DFT results

HfCo2Ga5 [I4/mmm] / DFT-r2SCAN / bare conduction-electron plasma energy E_p 3.72 eV / smallest principal Drude plasma energy ħω_p 2.98 eV / position of the lowest plasmon resonance 16.17 eV / solar-weighted absorptance of an optically thick sample 46 % / light transmittance τ_v of a 10 nm layer 22 % / energy width ΔE of the hyperbolic window 0.00 eV
Bi2La2O7 [Fd-3m] / DFT-r2SCAN / bare conduction-electron plasma energy E_p 1.74 eV / position of the lowest plasmon resonance 0.94 eV / energy width of the transparent range above the plasmon 1.41 eV / solar-weighted absorptance of an optically thick sample 80 % / light transmittance τ_v of a 10 nm layer 85 % / ⟨ε_2^inter⟩ (800–2500 nm) 0.27
CuLaSi [I4_1md] / DFT-r2SCAN / bare conduction-electron plasma energy E_p 2.12 eV / smallest principal Drude plasma energy ħω_p 2.00 eV / position of the lowest plasmon resonance 13.52 eV / solar-weighted absorptance of an optically thick sample 50 % / light transmittance τ_v of a 10 nm layer 33 % / energy width ΔE of the hyperbolic window 0.00 eV
Mo6Nb2Ti [P-1] / DFT-r2SCAN / bare conduction-electron plasma energy E_p 6.54 eV / smallest principal Drude plasma energy ħω_p 5.55 eV / position of the lowest plasmon resonance 10.99 eV / −ε′/ε″ (633 nm) 0.18 / solar-weighted absorptance of an optically thick sample 32 % / light transmittance τ_v of a 10 nm layer 15 %
GaCu2Hf2 [P4/mbm] / DFT-r2SCAN / bare conduction-electron plasma energy E_p 3.57 eV / smallest principal Drude plasma energy ħω_p 2.76 eV / position of the lowest plasmon resonance 15.99 eV / −ε′/ε″ (633 nm) 0.00 / solar-weighted absorptance of an optically thick sample 41 % / light transmittance τ_v of a 10 nm layer 22 %
Sc3SbSe2 [C2/c] / DFT-r2SCAN / bare conduction-electron plasma energy E_p 3.93 eV / smallest principal Drude plasma energy ħω_p 3.30 eV / position of the lowest plasmon resonance 17.71 eV / solar-weighted absorptance of an optically thick sample 55 % / light transmittance τ_v of a 10 nm layer 50 % / energy width ΔE of the hyperbolic window 0.00 eV
AgPdMgGe [F-43m] / DFT-r2SCAN / bare conduction-electron plasma energy E_p 6.21 eV / position of the lowest plasmon resonance 12.69 eV / solar-weighted absorptance of an optically thick sample 39 % / light transmittance τ_v of a 10 nm layer 26 % / ⟨ε_2^inter⟩ (800–2500 nm) 19
BiSn3Pt4Sr2 [P-4m2] / DFT-r2SCAN / bare conduction-electron plasma energy E_p 4.37 eV / smallest principal Drude plasma energy ħω_p 2.39 eV / position of the lowest plasmon resonance 11.73 eV / −ε′/ε″ (633 nm) 0.65 / solar-weighted absorptance of an optically thick sample 36 % / light transmittance τ_v of a 10 nm layer 37 %
LiCaSn [P-6m2] / DFT-r2SCAN / bare conduction-electron plasma energy E_p 2.52 eV / smallest principal Drude plasma energy ħω_p 2.41 eV / position of the lowest plasmon resonance 12.12 eV / solar-weighted absorptance of an optically thick sample 57 % / light transmittance τ_v of a 10 nm layer 24 % / energy width ΔE of the hyperbolic window 0.00 eV
InMg3 [P6_3/mmc] / DFT-r2SCAN / bare conduction-electron plasma energy E_p 6.91 eV / smallest principal Drude plasma energy ħω_p 6.81 eV / position of the lowest plasmon resonance 11.55 eV / −ε′/ε″ (633 nm) 1.4 / solar-weighted absorptance of an optically thick sample 16 % / light transmittance τ_v of a 10 nm layer 15 %
Ir2YCaGe4 [Immm] / DFT-r2SCAN / bare conduction-electron plasma energy E_p 3.35 eV / smallest principal Drude plasma energy ħω_p 2.37 eV / position of the lowest plasmon resonance 17.65 eV / solar-weighted absorptance of an optically thick sample 49 % / light transmittance τ_v of a 10 nm layer 32 % / energy width ΔE of the hyperbolic window 0.00 eV
Hf2GeSb [R3m] / DFT-r2SCAN / bare conduction-electron plasma energy E_p 3.30 eV / smallest principal Drude plasma energy ħω_p 2.15 eV / position of the lowest plasmon resonance 17.93 eV / solar-weighted absorptance of an optically thick sample 53 % / light transmittance τ_v of a 10 nm layer 25 % / energy width ΔE of the hyperbolic window 0.00 eV
In3IrSc3Si2 [P-62m] / DFT-r2SCAN / bare conduction-electron plasma energy E_p 2.85 eV / smallest principal Drude plasma energy ħω_p 2.79 eV / position of the lowest plasmon resonance 14.21 eV / solar-weighted absorptance of an optically thick sample 51 % / light transmittance τ_v of a 10 nm layer 24 % / energy width ΔE of the hyperbolic window 0.00 eV
W4BeB3 [Pmm2] / DFT-r2SCAN / bare conduction-electron plasma energy E_p 6.22 eV / smallest principal Drude plasma energy ħω_p 5.60 eV / −ε′/ε″ (633 nm) 0.25 / solar-weighted absorptance of an optically thick sample 36 % / light transmittance τ_v of a 10 nm layer 25 % / energy width ΔE of the hyperbolic window 0.00 eV
BiPb2Tl3Se6 [C2/m] / r2SCAN+rVV10 / bare conduction-electron plasma energy E_p 3.46 eV / smallest principal Drude plasma energy ħω_p 3.35 eV / position of the lowest plasmon resonance 1.02 eV / energy width of the transparent range above the plasmon 0.00 eV / solar-weighted absorptance of an optically thick sample 55 % / light transmittance τ_v of a 10 nm layer 31 %
Mg2In8Sn [C2/m] / DFT-r2SCAN / bare conduction-electron plasma energy E_p 6.51 eV / smallest principal Drude plasma energy ħω_p 6.03 eV / position of the lowest plasmon resonance 11.36 eV / −ε′/ε″ (633 nm) 1.7 / solar-weighted absorptance of an optically thick sample 14 % / light transmittance τ_v of a 10 nm layer 16 %
CmAs [Fm-3m] / r2SCAN+rVV10 / bare conduction-electron plasma energy E_p 2.09 eV / position of the lowest plasmon resonance 12.36 eV / solar-weighted absorptance of an optically thick sample 63 % / light transmittance τ_v of a 10 nm layer 40 % / ⟨ε_2^inter⟩ (800–2500 nm) 11
AgPd3Y4 [Pmm2] / DFT-r2SCAN / bare conduction-electron plasma energy E_p 4.16 eV / smallest principal Drude plasma energy ħω_p 3.10 eV / position of the lowest plasmon resonance 11.72 eV / −ε′/ε″ (633 nm) 0.26 / solar-weighted absorptance of an optically thick sample 41 % / light transmittance τ_v of a 10 nm layer 34 %
ZnAu3Ba2Sb4 [P-4m2] / r2SCAN+rVV10 / bare conduction-electron plasma energy E_p 4.04 eV / smallest principal Drude plasma energy ħω_p 1.90 eV / position of the lowest plasmon resonance 11.26 eV / solar-weighted absorptance of an optically thick sample 47 % / light transmittance τ_v of a 10 nm layer 28 % / energy width ΔE of the hyperbolic window 0.00 eV
GaNiCoV [I-4m2] / DFT-r2SCAN / bare conduction-electron plasma energy E_p 2.75 eV / smallest principal Drude plasma energy ħω_p 2.53 eV / position of the lowest plasmon resonance 16.35 eV / solar-weighted absorptance of an optically thick sample 49 % / light transmittance τ_v of a 10 nm layer 14 % / ⟨ε_2^inter⟩ (800–2500 nm) 16
Ga2Cu2Sc [P4/nmm] / DFT-r2SCAN / bare conduction-electron plasma energy E_p 5.97 eV / smallest principal Drude plasma energy ħω_p 5.55 eV / position of the lowest plasmon resonance 14.29 eV / −ε′/ε″ (633 nm) 0.30 / solar-weighted absorptance of an optically thick sample 36 % / light transmittance τ_v of a 10 nm layer 36 %
Ga11Co4Mg [P2/m] / DFT-r2SCAN / bare conduction-electron plasma energy E_p 2.30 eV / smallest principal Drude plasma energy ħω_p 1.46 eV / position of the lowest plasmon resonance 14.60 eV / solar-weighted absorptance of an optically thick sample 50 % / light transmittance τ_v of a 10 nm layer 20 % / energy width ΔE of the hyperbolic window 0.00 eV
YPd2Si [Pnma] / DFT-r2SCAN / bare conduction-electron plasma energy E_p 2.48 eV / smallest principal Drude plasma energy ħω_p 1.93 eV / position of the lowest plasmon resonance 15.17 eV / solar-weighted absorptance of an optically thick sample 46 % / light transmittance τ_v of a 10 nm layer 25 % / energy width ΔE of the hyperbolic window 0.00 eV
RhCo2Te6 [C2/m] / DFT-r2SCAN / bare conduction-electron plasma energy E_p 2.26 eV / smallest principal Drude plasma energy ħω_p 1.03 eV / position of the lowest plasmon resonance 18.73 eV / solar-weighted absorptance of an optically thick sample 47 % / light transmittance τ_v of a 10 nm layer 19 % / energy width ΔE of the hyperbolic window 0.01 eV